First-principles data

[RPBE] delta-Ni3Sb, cell chosen so that a < b (remark: not checked against measurements): squared Drude plasma energy (along a) = 27.8 eV², squared Drude plasma energy (along b) = 13.8 eV², squared Drude plasma energy (along c) = 20.0 eV²
[RPBE] Heusler Pd2ScAl in No. 225 (remark: not checked against measurements; the lattice has imaginary phonons at 295 K in one or more functionals): squared Drude plasma energy = 32.0 eV²
[r2SCAN + SOC] YRh2Si2 in I4/mmm (remark: not checked against measurements): squared Drude plasma energy (along a) = 13.4 eV², squared Drude plasma energy (along c) = 28.0 eV²
[RPBE] Al2 Ca1 Zn2 in No. 139 (remark: not checked against measurements): squared Drude plasma energy (along a) = 40.1 eV², squared Drude plasma energy (along c) = 32.5 eV²